DFT (r2SCAN) gives SnO₂ (Cc) a ⟨dNN⟩ (Sn site, 4-fold coordination) of 1.940 Å.